* α-cristobalite SiO<sub>2</sub>(101) surface with 4.9 single silanol groups/nm², reaction Ga-O-H* + LaCp3 → Ga-O-La(C5H5)2* + CpH (next cycle's ligand exchange; following O-H* + GaMe3 → O-GaMe2* + CH4 and then O-GaMe2* + H2O → O-GaMe(OH)* + CH4 and then O-GaMe(OH)* + H2O → O-Ga(OH)2* + CH4; the grafted Ga is bonded to one O and one OH of the surface), cell area 1.63 nm²: r²SCAN+rVV10 (remark: the reference surface relaxed to a lower form; the starting fragment isn't quite the equation's) ε<sub>HOMO</sub> of the starting slab relative to the vacuum level -7.75 eV, slab ε<sub>LUMO</sub> referenced to the vacuum level (before reaction) -1.67 eV, change in the supercell dipole moment along the outward surface normal from the pre-reaction surface to the TS 0.11 e Å